CaLaY2In4 (space group R-3m) by r2SCAN => Fermi-level DOS projected onto Ca 3d orbitals (per eV per Ca atom) 0.32, Fermi-level DOS projected onto La 5d orbitals (per eV per La atom) 0.57, Fermi-level DOS projected onto La 4f orbitals (per eV per La atom) 0.099, Fermi-level DOS projected onto Y 4d orbitals (per eV per Y atom) 0.67, Fermi-level DOS projected onto In 5s orbitals (per eV per In atom) 0.054, Fermi-level DOS projected onto In 5p orbitals (per eV per In atom) 0.26
MnCo3Sb12 (space group R-3, #148) by r2SCAN => Fermi-level DOS projected onto Mn 3d orbitals (per eV per Mn atom) 0.74, Fermi-level DOS projected onto Co 3d orbitals (per eV per Co atom) 0.22, Fermi-level DOS projected onto Sb 5s orbitals (per eV per Sb atom) 0.021, Fermi-level DOS projected onto Sb 5p orbitals (per eV per Sb atom) 0.089
SrCaNi (space group P21/m, #11) by r2SCAN+rVV10 => Fermi-level DOS projected onto Sr 4d orbitals (per eV per Sr atom) 0.58, Fermi-level DOS projected onto Ca 3d orbitals (per eV per Ca atom) 0.30, Fermi-level DOS projected onto Ni 3d orbitals (per eV per Ni atom) 0.72
Cu2SeF (space group C2/m, #12) by r2SCAN => Fermi-level DOS projected onto Cu 3d orbitals (per eV per Cu atom) 0.43, Fermi-level DOS projected onto Se 4p orbitals (per eV per Se atom) 0.60, Fermi-level DOS projected onto F 2p orbitals (per eV per F atom) 0.10